{"compound": "η2-AlCu", "method": "PBE", "formation energy [eV atom⁻¹]": -0.22, "measured": "formation enthalpy -39.9 kJ/mol (η2)"}
{"compound": "NaLaZr2O6 (sodium lanthanum zirconium oxide)", "space_group": "Fm-3m, #225", "method": "PBEsol", "formation energy [eV atom⁻¹]": -3.11}